Computed values

* GaSn2Si2 (I-4): r2SCAN+rVV10 volume 26.1 Å³/atom